DFT results

DFT (r2SCAN) gives Sr$_{2}$AlAsO$_{6}$ [Fm$\bar{3}$m] a lowest zone-centre optic mode frequency (negative when imaginary) of 131.7 cm^-1, an average electronic part of the relative permittivity of 3.790, a n$_{∞}$ (orientational average) of 1.947 and a refractive index difference n$_{e}$ − n$_{o}$ of 0.000. PET-MAD-S 1.6 (machine-learned potential) predicts that CaAgF$_{4}$ [I4/mcm] has a lowest zone-centre optic mode frequency (negative when imaginary) of 91.18 cm^-1. PET-MAD-S 1.6 (machine-learned potential) gives NaIn$_{2}$BiI$_{6}$ [R3] a lowest zone-centre optic mode frequency (negative when imaginary) of 25.90 cm^-1. hybrid DFT (HSE06) predicts that YPd2Ge2 [I4/mmm] has a lowest zone-centre optic mode frequency (negative when imaginary) of 80.77 cm^-1.